Q: What does PET-OMat-S (machine-learned potential) give for SrMn2P2 (P-3m1, No. 164) (on the lattice of CaMn2P2)?
A: The minimum optical phonon frequency ω_min at the Γ point (imaginary modes negative) is 155.0 cm-1.

Task: estimate the DFT (r2SCAN) result for CsNa2Bi (Pmmn, No. 59) (-1% uniaxial strain along [010]).
Answer: minimum optical phonon frequency ω_min at the Γ point (imaginary modes negative) 36.45 cm-1

Task: estimate the HSE03 result for Ta4Re (R-3m).
Answer: minimum optical phonon frequency ω_min at the Γ point (imaginary modes negative) 142.2 cm-1

Task: estimate the HSEsol result for V3Cu (Cmmm) (at 10 GPa).
Answer: minimum optical phonon frequency ω_min at the Γ point (imaginary modes negative) 93.17 cm-1

Q: What does hybrid DFT (HSE06) give for HgMg4SSe4 (R3m, No. 160)?
A: The minimum optical phonon frequency ω_min at the Γ point (imaginary modes negative) is 25.08 cm-1.

Q: What does DFT (r2SCAN) give for RbCa2Cl5 (Immm, No. 71) (at 6 GPa)?
A: The minimum optical phonon frequency ω_min at the Γ point (imaginary modes negative) is 84.83 cm-1, the mean electronic dielectric constant ε_∞ is 3.006 and the orientationally averaged refractive index in the long-wavelength limit is 1.734.

Q: What does DFT (r2SCAN) give for lutetium(III) selenide (C2/c, No. 15)?
A: The minimum optical phonon frequency ω_min at the Γ point (imaginary modes negative) is 61.44 cm-1, the mean electronic dielectric constant ε_∞ is 6.797 and the orientationally averaged refractive index in the long-wavelength limit is 2.607.

Q: What does DFT (r2SCAN) give for Mg3CdS4 (R-3m, No. 166) (on the lattice of Mg3ZnS4)?
A: The minimum optical phonon frequency ω_min at the Γ point (imaginary modes negative) is 93.11 cm-1, the mean electronic dielectric constant ε_∞ is 5.493, the orientationally averaged refractive index in the long-wavelength limit is 2.344 and the n_e − n_o is -0.001.

Q: What does DFT (PBEsol) give for CuZnGe (F-43m)?
A: The minimum optical phonon frequency ω_min at the Γ point (imaginary modes negative) is 149.6 cm-1, the EPC constant λ is 0.465 and the electron mean free path (EMFP) at 300 K is 11.71 nm.

Q: What does r2SCAN+D3(BJ) give for BaO4Br2 (Ccce)?
A: The minimum optical phonon frequency ω_min at the Γ point (imaginary modes negative) is 55.28 cm-1.

Task: estimate the DFT (r2SCAN) result for La3SbBiAs (C2/c) (at 2 GPa).
Answer: minimum optical phonon frequency ω_min at the Γ point (imaginary modes negative) 66.26 cm-1

Task: estimate the DFT (PBEsol) result for CsRbK2ZnP2 (R3m, No. 160).
Answer: minimum optical phonon frequency ω_min at the Γ point (imaginary modes negative) 37.89 cm-1

Q: What does PET-OMat-S (machine-learned potential) give for LiYTe2 (P-3m1)?
A: The minimum optical phonon frequency ω_min at the Γ point (imaginary modes negative) is 87.18 cm-1, the κ_l,avg (300 K) is 1.547 W/(m K), the κ_L (⊥ c, 300 K) is 1.901 W/(m K), the κ_L along the c axis at 300 K is 0.839 W/(m K) and the isotopically pure lattice thermal conductivity κ_pure at 300 K, averaged over x, y and z is 1.556 W/(m K).

Task: estimate the DFT (r2SCAN) result for Au4AgIn (C2/m, No. 12) (+0.8% uniaxial strain along [001]).
Answer: minimum optical phonon frequency ω_min at the Γ point (imaginary modes negative) 39.87 cm-1

Q: What does DFT (r2SCAN) give for Ir8PdPt (P4/m, No. 83)?
A: The minimum optical phonon frequency ω_min at the Γ point (imaginary modes negative) is 114.4 cm-1.

Task: estimate the DFT (PBEsol) result for VFe4AlSi2 (R-3m, No. 166) (-2.25% biaxial strain in the (10-10) plane, other dimensions held).
Answer: minimum optical phonon frequency ω_min at the Γ point (imaginary modes negative) 206.2 cm-1

Q: What does DFT (PBEsol) give for FeCr2S4 (C2/m)?
A: The minimum optical phonon frequency ω_min at the Γ point (imaginary modes negative) is 121.7 cm-1.

Q: What does rVV10 give for TiW2O8 (P-3m1, No. 164) (on the lattice of HfW2O8) (remark: doubtful: it relaxed to a cell whose proportions differ from the given one's by over 8%)?
A: The minimum optical phonon frequency ω_min at the Γ point (imaginary modes negative) is 65.88 cm-1.

Task: estimate the MACE-MPA-0 (machine-learned potential) result for TiMo2Mn (F-43m, No. 216).
Answer: minimum optical phonon frequency ω_min at the Γ point (imaginary modes negative) 187.4 cm-1

Q: What does r2SCAN+rVV10 give for PdSiS3 (C2/m, No. 12) (-1.5% uniaxial strain along [010])?
A: The minimum optical phonon frequency ω_min at the Γ point (imaginary modes negative) is 52.55 cm-1.

Task: estimate the DFT (r2SCAN) result for Ta2WRu (Fm-3m, No. 225).
Answer: minimum optical phonon frequency ω_min at the Γ point (imaginary modes negative) 166.9 cm-1

Task: estimate the PET-MAD-S 1.6 (machine-learned potential) result for Mg2GeSe4 (Fd-3m, No. 227) (at 1.5 GPa).
Answer: minimum optical phonon frequency ω_min at the Γ point (imaginary modes negative) 65.06 cm-1

Q: What does DFT (r2SCAN) give for Nb2FePtSn2 (I-42d, No. 122) (-3% biaxial strain in the (100) plane)?
A: The minimum optical phonon frequency ω_min at the Γ point (imaginary modes negative) is 101.5 cm-1.

Task: estimate the DFT (r2SCAN) result for lanthanum tungsten nitride (P21/m, No. 11).
Answer: minimum optical phonon frequency ω_min at the Γ point (imaginary modes negative) 49.31 cm-1, mean electronic dielectric constant ε_∞ 6.666 and orientationally averaged refractive index in the long-wavelength limit 2.582